LAK on r²SCAN geometries run on amorphous gallium-zinc oxide (2:1 Ga:Zn), Ga atom (bonded to 4 O; 3.68 Å from the defect) at an O vacancy (charge +2; the missing O was bonded to 2 Ga and 1 Zn; nearest metals Ga at 1.9 Å, Ga at 2.1 Å, Zn at 2.5 Å, Ga at 3.4 Å and Ga at 3.5 Å) (remark: such values missed their lab check; a learned potential made the glass) finished: ⁷¹Ga quadrupolar coupling constant C_Q = 22.0 MHz
LAK on r²SCAN geometries run on amorphous indium-gallium oxide (2:1 In:Ga), Ga atom (bonded to 5 O; to 4 O without the defect; 3.05 Å from the defect) at an O vacancy (charge 0; the missing O was bonded to 2 In and 1 Ga; nearest metals Ga at 1.7 Å, In at 1.9 Å, In at 2.4 Å, In at 3.0 Å and Ga at 3.1 Å) (remark: such values missed their lab check; a learned potential made the glass) finished: ⁷¹Ga quadrupolar coupling constant C_Q = -17.9 MHz
LAK on r²SCAN geometries run on InGaZnO4 (amorphous, low density, 5.53 g/cm³), Ga atom (bonded to 5 O; 2.86 Å from the defect) at interstitial H (charge +1; as a hydroxyl; nearest metals Ga at 2.3 Å, Zn at 2.4 Å, Zn at 2.5 Å, Zn at 2.5 Å and Ga at 2.9 Å) (remark: such values missed their lab check; a learned potential made the glass) finished: ⁷¹Ga quadrupolar coupling constant C_Q = -17.8 MHz
LAK on r²SCAN geometries run on amorphous oxide with a metal composition of In:Ga:Zn = 1:4:1, Ga atom (bonded to 4 O at 1.82 to 1.89 Å), melt-quench model no. 8, without defects (remark: such values missed their lab check; a learned potential made the glass) finished: ⁷¹Ga quadrupolar coupling constant C_Q = 20.4 MHz